Calculated properties

Compound & System & Method & Remark & ε(+4/+2) − E_VBM, a-InGaZnO₄ [eV] \\
\hline
an O vacancy with added S near the interface of amorphous SiO2 on amorphous InGaZnO4 (model 2) & 1.3 Å into the amorphous InGaZnO4 from interface 2 & HSE06 & one site in one model; the glass itself may hold the carrier; includes a wider rearrangement of the stack; an unsure charge correction; its depth differs with its charge; this method missed its lab check & 1.88 \\